Crystal	Space group	Case	Method	Result
tetragonal nickel beryllium zinc silicide (Ni4Be2Zn2Si)	I4mm	(107) surface plane	r²SCAN	surface formation energy 1.75 J/m^2
triclinic silver copper aluminum fluoride (Ag4CuAl2F12)	P-1	-	r²SCAN+rVV10	formation enthalpy -2.42 eV atom⁻¹
monoclinic KLi8CuCo5Si5O20	Cc	-	r²SCAN+U	calculated bandgap 2.65 eV
monoclinic copper protactinium oxide (CuPaO3)	C2/m	-	r²SCAN	cell volume per atom 17.4 Å³ per atom
tetragonal ordered Hg0.25Cd0.75In2Se4	P-4m2	-	DD-r²SCANH with spin-orbit coupling	calculated bandgap 1.10 eV
rhombohedral yttrium indium telluride (YInTe2)	R-3m	-	r²SCAN+rVV10	formation enthalpy -1.14 eV atom⁻¹
stillwellite-type BaBPO5	-	-	HSE06	calculated E_g (direct) 7.62 eV
tetragonal intermetallic Rh4Pt2Be5	I4mm	-	LDA	shear modulus μ 122 GPa; Young modulus 316 GPa